First-principles data

* intermetallic TiNiAl4 (space group Amm2, orthorhombic), +4.5% shear strain between [100] and [001]: PBEsol mean distance to the nearest neighbour 2.554 Å, shortest distance from Ti to its first shell of neighbours 2.645 Å, longest distance from Ti to its first shell of neighbours 2.959 Å
* Li4Cl3Br (space group Cmmm, orthorhombic), -3% uniaxial strain along [100], other dimensions held: PBE mean distance to the nearest neighbour 2.569 Å, shortest distance from Cl to its first shell of neighbours 2.536 Å, longest distance from Cl to its first shell of neighbours 2.619 Å
* WMoSe4 (tungsten molybdenum selenide), isolated sheet, +4.5% biaxial strain in its plane: LDA mean distance to the nearest neighbour 2.537 Å, height between the outermost atoms 3.226 Å, shortest distance from W to its first shell of neighbours 2.535 Å, longest distance from W to its first shell of neighbours 2.541 Å
* intermetallic V2ZnAl (space group P4/mmm, tetragonal), on the lattice of Mn2ZnAl: PBEsol mean distance to the nearest neighbour 2.581 Å, mean distance from the V site to its 12 nearest neighbours 2.627 Å
* SnO (tin oxide), isolated sheet, +1% biaxial strain in its plane: PBE mean distance to the nearest neighbour 2.265 Å, height between the outermost atoms 2.331 Å, shortest distance from O to its first shell of neighbours 2.265 Å, longest distance from O to its first shell of neighbours 2.265 Å
* SnS2O6 (space group Pa-3, cubic), on the lattice of SnSe2O6: PBE mean distance to the nearest neighbour 1.634 Å, mean distance from the S site to its 3 nearest neighbours 1.576 Å
* MoS2 (molybdenum sulfide), isolated sheet: PBEsol mean distance to the nearest neighbour 2.391 Å, height between the outermost atoms 3.119 Å, lattice constant a 3.140 Å, mean distance from the Mo site to its 6 nearest neighbours 2.391 Å
* CaHgOS (space group P63mc), +1.6% biaxial strain in the (0001) plane, other dimensions held: r2SCAN mean distance to the nearest neighbour 2.325 Å, shortest distance from S to its first shell of neighbours 2.609 Å, longest distance from S to its first shell of neighbours 2.609 Å
* CdZnO2 (cadmium zinc oxide) (space group R3m, rhombohedral), on the lattice of MgZnO2: PBE mean distance to the nearest neighbour 1.944 Å, mean distance from the Cd site to its 4 nearest neighbours 2.093 Å
* LiScAs2O7 (space group C2, monoclinic), +2.4% uniaxial strain along [100], other dimensions held: PBEsol mean distance to the nearest neighbour 1.768 Å, shortest distance from Li to its first shell of neighbours 2.111 Å, longest distance from Li to its first shell of neighbours 2.198 Å
* CdHgZnS3 (cadmium mercury zinc sulfide) (space group Imm2, orthorhombic), +2.25% shear strain between [001] and [100]: LDA mean distance to the nearest neighbour 2.408 Å, shortest distance from S to its first shell of neighbours 2.319 Å, longest distance from S to its first shell of neighbours 2.515 Å
* Be4HfTi3Si4 (beryllium hafnium titanium silicide) (space group P2/m, monoclinic), +4.5% shear strain between [010] and [001]: PBEsol mean distance to the nearest neighbour 2.281 Å, shortest distance from Si to its first shell of neighbours 2.097 Å, longest distance from Si to its first shell of neighbours 2.139 Å
* ZrSi2C2Sn (space group Imm2, orthorhombic), on the lattice of GeSi2C2Sn: PBEsol mean distance to the nearest neighbour 2.012 Å, mean distance from the Zr site to its 2 nearest neighbours 2.558 Å
* BaHgGeSe4 (space group Ama2), +5.4% shear strain between [001] and [010]: r2SCAN mean distance to the nearest neighbour 2.529 Å, shortest distance from Se to its first shell of neighbours 2.319 Å, longest distance from Se to its first shell of neighbours 2.583 Å
* HfSe2, sheet: PBE mean distance to the nearest neighbour 2.688 Å, height between the outermost atoms 3.148 Å, lattice constant a 3.775 Å, mean distance from the Se site to its 3 nearest neighbours 2.688 Å
* InGaAs2 (space group P3m1), on the lattice of InGaP2: PBE mean distance to the nearest neighbour 2.442 Å, mean distance from the As site to its 4 nearest neighbours 2.487 Å
* Ti3TaSi4 (titanium tantalum silicide) (space group Pmmm, orthorhombic), -3.6% uniaxial strain along [001], other dimensions held: PBEsol mean distance to the nearest neighbour 2.536 Å, shortest distance from Ta to its first shell of neighbours 2.577 Å, longest distance from Ta to its first shell of neighbours 2.828 Å
* Ga7Te10 (gallium telluride) (space group R32, rhombohedral), +2.4% uniaxial strain along [1-100], other dimensions held: r2SCAN mean distance to the nearest neighbour 2.611 Å, shortest distance from Te to its first shell of neighbours 2.562 Å, longest distance from Te to its first shell of neighbours 2.706 Å
* LaLuAl2O6 (space group Fm-3m), on the lattice of LaBiAl2O6: PBEsol mean distance to the nearest neighbour 2.037 Å, mean distance from the Lu site to its 12 nearest neighbours 2.661 Å
* Li2GaVO4 (lithium gallium vanadium oxide) (space group C2/m, monoclinic), on the lattice of Li2GaAlO4: PBEsol mean distance to the nearest neighbour 2.008 Å, mean distance from the V site to its 6 nearest neighbours 1.997 Å
* WV3Si2Ge2 (space group Pm), +1.5% shear strain between [010] and [100]: r2SCAN mean distance to the nearest neighbour 2.519 Å, shortest distance from Si to its first shell of neighbours 2.499 Å, longest distance from Si to its first shell of neighbours 3.063 Å
* InCu7O4 (indium copper oxide) (space group C2/m, monoclinic), -3% biaxial strain in the (001) plane, other dimensions held: r2SCAN mean distance to the nearest neighbour 1.852 Å, shortest distance from Cu to its first shell of neighbours 1.798 Å, longest distance from Cu to its first shell of neighbours 1.821 Å
* pyrite CuS2, -3% uniaxial strain along [111], other dimensions held: r2SCAN mean distance to the nearest neighbour 2.143 Å, shortest distance from Cu to its first shell of neighbours 2.413 Å, longest distance from Cu to its first shell of neighbours 2.441 Å
* MoS3 (molybdenum sulfide), isolated sheet, +1% biaxial strain in its plane: PBEsol mean distance to the nearest neighbour 2.191 Å, height between the outermost atoms 6.101 Å, shortest distance from S to its first shell of neighbours 2.096 Å, longest distance from S to its first shell of neighbours 2.467 Å
* alpha-CaAlF5 (space group C2/c), +4.5% shear strain between [001] and [010]: PBE mean distance to the nearest neighbour 1.873 Å, shortest distance from Al to its first shell of neighbours 1.777 Å, longest distance from Al to its first shell of neighbours 1.913 Å
* Y2Al3BN6 (space group P3m1, trigonal), on the lattice of In2Al3BN6: PBE mean distance to the nearest neighbour 1.866 Å, mean distance from the Y site to its 4 nearest neighbours 2.142 Å
* intermetallic TiNiAl2 (space group Pmc21, orthorhombic), +3% biaxial strain in the (100) plane, other dimensions held: PBEsol mean distance to the nearest neighbour 2.656 Å, shortest distance from Al to its first shell of neighbours 2.631 Å, longest distance from Al to its first shell of neighbours 3.032 Å
* Cs2AuBiI6 (cesium gold bismuth iodide) (space group P4/mmm, tetragonal), on the lattice of Cs2AuInI6: r2SCAN mean distance to the nearest neighbour 3.163 Å, mean distance from the Bi site to its 6 nearest neighbours 2.981 Å
* MoSSe (space group P-6m2, hexagonal), +1.5% biaxial strain in the (0001) plane, other dimensions held: PBE+D3(BJ) mean distance to the nearest neighbour 2.474 Å, shortest distance from Mo to its first shell of neighbours 2.426 Å, longest distance from Mo to its first shell of neighbours 2.523 Å
* CdPbPF (space group P-6m2, hexagonal), on the lattice of CdHgPF: LDA mean distance to the nearest neighbour 2.452 Å, mean distance from the Pb site to its 5 nearest neighbours 2.512 Å
* NiAg2Al3 (space group P4/mmm), +1.5% biaxial strain in the (001) plane, other dimensions held: PBE mean distance to the nearest neighbour 2.687 Å, shortest distance from Al to its first shell of neighbours 2.530 Å, longest distance from Al to its first shell of neighbours 2.998 Å
* PbGeSiN4 (space group Pm, monoclinic), on the lattice of SnGeSiN4: PBE mean distance to the nearest neighbour 1.829 Å, mean distance from the Pb site to its 4 nearest neighbours 2.124 Å